Computed values

Ru4PdSi5 (P4/mmm), (110) surface, 8.3 Å film | r²SCAN+SOC (remark: doubtful: it includes the strain energy of another functional's geometry) | specific surface energy: 1.38 J/m2
Sc-Mn-Pt compound ScMnPt2 (I4/mmm, no. 139), (1 0 0) surface, 4.1 Å film | SevenNet-l3i5 (machine-learned potential) | specific surface energy: 1.50 J/m2
Mg-Mn-Rh-Pt compound MgMnRhPt (F-43m, no. 216), (1 1 0) surface, 8.6 Å film | TASK | net magnetic moment μ: 1.21 μ_B/atom
Fe-Co compound FeCo2 (C2/m, no. 12) | DFT (r2SCAN) | electronic density of states near the Fermi level (within about 0.2 eV): 0.654 states/eV per atom | DOS spin polarization near EF: -61.23 % | maximum atom-resolved spin moment: 2.844 μB